First-principles data

Within LAK with a full core hole on r2SCAN geometries, the mean spectrum of 8 random O atoms in amorphous InGaZnO4 (cooled at 3 K/ps) (defect-free, quenched sample 2, 1 eV broadening, energy scale calibrated to ZnO's measured peak) (remark: such values missed their lab check; a learned potential made the glass) is found to have an O K-edge absorption threshold (taken at a cross-section of 0.25 Mb) of 531.87 eV, a centroid energy of the O K-edge absorption spectrum between 528 and 548 eV of 538.31 eV, an energy position of peak 1 of 2 in the O K-edge X-ray absorption near-edge structure of 534.1 eV and an absorption peak position E_peak at the O K edge (peak 2 of 2) of 537.8 eV.